Simulation summary

## CaPdZnGa in R3m
PET-OMAD-S (machine-learned potential) results
remark: without LO-TO splitting
top optical phonon: 213 cm-1

## MgCd3S3Se in #156
PBEsol results
remark: without LO-TO splitting
top optical phonon: 315 cm-1